Q: What does r²SCAN give for Ir<sub>2</sub>Si (Fm-3m)?
A: The ΔH<sub>f</sub> is -0.53 eV per atom.

Task: estimate the DFT-LDA result for cadmium cyanamide (R-3m) (remark: doubtful: it includes the strain energy of another functional's geometry).
Answer: ΔH<sub>f</sub> -0.05 eV per atom

Q: What does r²SCAN give for In4Ga2As3Sb3 (P3m1) (-0.5% uniaxial strain along [1-100])?
A: The lattice parameter a is 4.369 Å, the unit cell dimension c is 21.59 Å, the density ρ is 5.514 g/cm^3, the mean nearest-neighbour (NN) spacing is 2.639 Å, the minimum first-shell distance around As is 2.470 Å and the distance from As to its farthest first-shell neighbor is 2.672 Å.

Task: estimate the r²SCAN result for Hf<sub>2</sub>IrPd (I4/mmm).
Answer: DOS near E<sub>F</sub> (about ±0.2 eV) 0.743 states/eV per atom and Fermi velocity averaged over the Fermi surface 4.977 10⁵ m/s